Computed values

Q: What does rev-vdW-DF2 give for CF/Rh(100) (remark: this method missed its lab check)?
A: The formation energy (against CH4(g), HF(g) and H2(g)) is 0.91 eV.

Task: estimate the optB88-vdW//rev-vdW-DF2 result for NH2* on F-precovered Ir(211), 12.8 F nm⁻² (1.09 nm² surface supercell) (remark: the same calculation in rev-vdW-DF2 missed its lab check on clean surfaces; the layer rearranges into a higher form than its reference, and a lower one may exist).
Answer: formation energy (against NH3(g) and H2(g)) -0.85 eV and change in adsorption energy from the clean surface (positive if weaker) 0.44 eV

Q: What does r²SCAN+rVV10//rev-vdW-DF2 give for CH3O* on Br-precovered Mo(321), 6.3 Br nm⁻² (1.11 nm² surface supercell) (remark: the same calculation in rev-vdW-DF2 missed its lab check on clean surfaces)?
A: The formation energy (against CH4(g), H2O(g) and H2(g)) is -0.37 eV and the change in adsorption energy from the clean surface (positive if weaker) is 0.51 eV.

Q: What does r²SCAN+rVV10//rev-vdW-DF2 give for adsorbed CH3CCHCCH2 on θ-CuAl2(101) with mixed Al/Cu termination (remark: the same calculation in rev-vdW-DF2 missed its lab check)?
A: The formation energy (against CH4(g) and H2(g)) is 5.66 eV.